{"formula": "Al diffusion along the Σ9 (221)[1-10] symmetric tilt grain boundary in fcc Ir", "xc": "RPBE", "remark": "the same calculation in r2SCAN missed its lab check", "vacancy-mediated migration barrier of substitutional Al on Ir sites along [11̄0], as an Al–vacancy pair [eV]": 1.42, "vacancy-mediated migration barrier of substitutional Al on Ir sites along [114̄], as an Al–vacancy pair [eV]": 1.66, "Em(Al_i) along [11̄0], interstitial or interstitialcy [eV]": 0.92, "Em(Al_i) along [114̄], interstitial or interstitialcy [eV]": 3.04}